Simulation summary

| crystal | space group | case | functional | result |
|---|---|---|---|---|
| HfMoSn$_{2}$S$_{8}$ | No. 12 | (001) in-plane biaxial strain of -0.8% | DFT-PBEsol | cell volume per atom 22.0 Å^3/atom |
| ordered Zr$_{0.25}$Hf$_{0.75}$N | No. 65 | - | MACE-MPA-0 (machine-learned potential) | isotropic shear modulus μ (Hill approximation) 129.2 GPa; Young's modulus E in the Hill approximation 334.8 GPa; VRH Poisson's ratio 0.295; longitudinal sound speed in the polycrystalline material 6.083 km/s; transverse sound velocity v$_{t}$ of the polycrystalline aggregate 3.280 km/s; Debye temperature from elastic wave velocities 478.9 K |
| ZrAu$_{4}$ | No. 87 | (001) in-plane biaxial strain of -1% | HSEsol+SOC | calculated energy band gap 0.00 eV |
| NbB12 | Fm-3m | - | DFT (r2SCAN) | VRH Poisson's ratio 0.197; longitudinal sound speed in the polycrystalline material 11.43 km/s; transverse sound velocity v$_{t}$ of the polycrystalline aggregate 7.017 km/s; Debye temperature from elastic wave velocities 1172 K |